Simulation summary

We ran PBEsol on Si: silicon with 1 Pt and 3 H added, in charge state +1, structure 773487 and found that its total energy change from the initial state is 0.34 eV.

When InAs: InAs with 4 As added, in charge state +1, structure ac64e7 is calculated with PBEsol, the total energy change from the initial state is -0.19 eV.

When HfO2: polar orthorhombic HfO2 with 2 O, 1 Zr and 2 H added, and 1 Hf removed, in charge state +2, structure a5bf5b is calculated with PBEsol, the total energy change from the initial state is -0.08 eV.

We ran r2SCAN on SiO2: α-quartz with 1 C and 3 N added, and 2 O removed, structure ca518f and found that its total energy change from the initial state is -4.89 eV.